DFT results

With OFR2, we obtain for Co3Ni (Pm-3m) a density of states within about 0.2 eV of the Fermi energy of 0.988 states/eV per atom, an average Fermi velocity of 3.339 10⁵ m/s, an electron spin polarization in an energy window around EF of -71.49 % and a maximum atom-resolved spin moment of 1.716 μ_B.
Calculations on Ir2ZrSSe5 (Cm) with optPBE-vdW yield a density of states within about 0.2 eV of the Fermi energy of 0.501 states/eV per atom.
With DFT (PBEsol), we obtain for AlTa8 (I4/mmm) (+1% biaxial strain in the (001) plane, other dimensions held) a density of states within about 0.2 eV of the Fermi energy of 1.070 states/eV per atom, an E_strained − E_unstrained of 4.568 meV atom⁻¹ and a mean biaxial stress (tension positive) of 3.957 GPa.
Calculations on ZrZnNi4 (F-43m) (at 2.5 GPa) with DFT (PBEsol) yield a density of states within about 0.2 eV of the Fermi energy of 0.606 states/eV per atom.
Calculations on SrCuPb (I41md) (on the lattice of SrCuGe) with MS0 yield a density of states within about 0.2 eV of the Fermi energy of 0.406 states/eV per atom.
With rVV10, we obtain for Pt2TaSSe5 (P3m1) (at 2 GPa) a density of states within about 0.2 eV of the Fermi energy of 0.325 states/eV per atom.
Calculations on ScGd3O (Pm-3m) (+2.4% biaxial strain in the (001) plane) with rMS-RPBEl (remark: not the ground state) yield a density of states within about 0.2 eV of the Fermi energy of 0.969 states/eV per atom, an electron spin polarization in an energy window around EF of -21.75 % and a maximum atom-resolved spin moment of 6.994 μ_B.
With DFT (LDA), we obtain for AgIrCa (Imma) a density of states within about 0.2 eV of the Fermi energy of 0.821 states/eV per atom.